Calculated properties

[DFT-HSE06] alpha-aluminum(III) oxide, (v(O) + Ge(Al)) complex, net magnetization 1 μB (q = -2), 0 μB (q = -3) (remark: the same atoms are lower as another defect; such values missed their lab check): emission width at 0 K (hole capture at charge -3) = 0.64 eV
[DD-r²SCAN] monoclinic ZrO2 (P21/c), N on O's site, on the O site with 3 Zr neighbours at a mean 2.09 Å, net spin 1 μB at charge +4 and 0 μB at charge +3, in a metastable form at charge +3 (remark: it has rearranged away from the named sites; one charge is never the lowest (negative U); such values missed their lab check): emission width at 0 K (electron capture at charge +4) = 0.53 eV
[HISS] GaN (gallium mononitride), Ta(i) center, μ_tot(q = +4) = 1 μB, μ_tot(q = +3) = 0 μB, q = +4 in a metastable atomic configuration (remark: the same atoms are lower as another defect; an unsure charge correction; such values missed their lab check): emission width at 0 K (electron capture at charge +4) = 0.43 eV
[DD-r²SCAN] baddeleyite-type hafnium(IV) oxide, (N(O) + N(O)) complex, 3-fold Hf-coordinated O site (mean distance 2.08 Å) and 3-fold Hf-coordinated O site (mean distance 2.08 Å), total magnetic moment 2 μB for q = +2 and 1 μB for q = +1 (remark: the spin is unsure; the host also self-traps holes; such values missed their lab check): emission width at 0 K (hole capture at charge +1) = 0.58 eV